Simulation summary

Crystal & System & Method & Remark & Result \\
\hline
the reaction O2* → 2 O* on Ir(111) precovered with 3.1 acac per nm² & 1.61 nm² cell, acac: acetylacetonate & RPBE//rev-vdW-DF2 & the layer rearranges into a lower form than its reference; an adsorbed state may be short-lived; the layer has a lower arrangement that the search missed; the barrier may be far too high, as the path may not begin at the reactant's lowest pose; counts from the reactant's rearranged layer; the top may be too high, as its layer is in a higher form than the reactant's; the search may have missed a lower arrangement of the layer & energy barrier for the surface reaction from the adsorbed initial state 0.02 eV \\
the reaction cyclo[CH(SiCl)CHCHCHCH]* → (Cp)* + SiCl* on Si-terminated CoSi2(111) & - & RPBE//rev-vdW-DF2 & - & energy barrier for the surface reaction from the adsorbed initial state 0.88 eV \\
CH$_{3}$CH(CH$_{3}$)NC(CH$_{3}$)NC(CH)CH$_{3}$* → CH$_{3}$CH(CH$_{3}$)NC(CH$_{3}$)N* + CH$_{3}$CCH* on Co/Si-terminated CoSi(100) & - & RPBE//rev-vdW-DF2 & - & energy barrier for the surface reaction from the adsorbed initial state 0.45 eV \\
CH$_{2}$C(O)CHC(CH$_{2}$)O* → CH$_{2}$C(O)CHC(CH)O* + H* on Ru(0001) already carrying 3.9 × 10¹⁴ O adatoms/cm² & supercell area of 1.02 nm² & optB88-vdW//rev-vdW-DF2 & the same calculation in rev-vdW-DF2 missed its lab check on clean surfaces' barriers; the layer rearranges into a higher form than its reference, and a lower one may exist & energy barrier for the surface reaction from the adsorbed initial state 1.44 eV; reverse barrier referenced to the products adsorbed separately 0.28 eV; difference in gas-referenced transition-state energy between the covered and clean surfaces (covered − clean) 0.79 eV \\